First-principles data

orthorhombic HfLaNO2 (Imma, orthorhombic) was studied in DFT-r2SCAN, where its mean atomic volume equals 13.9 A^3/atom.
trigonal HgPb2Se3 (P-3m1, trigonal) was studied in AM05, where its mean atomic volume equals 26.7 A^3/atom.
Within SevenNet-0 (machine-learned potential), trigonal Zr4Hf2CB5 (P3m1, trigonal) is found to have a mean atomic volume of 14.2 A^3/atom.
TiWSi4 (F222) was studied in PET-MAD-S 1.6 (machine-learned potential), where its mean atomic volume equals 13.5 A^3/atom.